{"compound": "TiRhCoAl", "space_group": "P4mm", "method": "optB88-vdW", "density of states N(E) averaged over approximately EF ± 0.2 eV [states/eV per atom]": 0.643, "average vF [10⁵ m/s]": 2.610}